Crystal & System & Theory & Remark & Result \\
\hline
In-Ga-Zn oxide (amorphous, 2:1:1 metal atomic ratio) & Ga atom (bonded to 4 O; 3.44 Å from the defect) at interstitial H (charge -1; as H on metal; nearest metals In at 1.9 Å, In at 1.9 Å, In at 2.9 Å, Zn at 3.3 Å and Ga at 3.4 Å) & LAK on r²SCAN geometries & such values missed their lab check; a learned potential made the glass; usually not the lowest form at this charge & C_Q(⁷¹Ga) 16.1 MHz \\
amorphous SiO₂ with a methylated surface, used as a model of SiOCH, having 2.8 Si-CH₃ and 1.4 OH per square nanometer & tricarbonyl(trimethylenemethane)ruthenium adsorbed on a full inhibitor layer of methanesulfonic acid (bound by MeSO3H + OH* → CH3SO3* + H2O; 0.7 per nm²), A = 1.45 nm² per cell & transition-state theory on optB88-vdW//r²SCAN+rVV10 & not checked against measurements; one patch of a glass that a learned potential made; the slab may have a lower form; with estimated vibrations & log10[k_des,mol (s⁻¹)] at 150 °C 11.2; log10[k_des,mol (s⁻¹)] at 250 °C 12.4 \\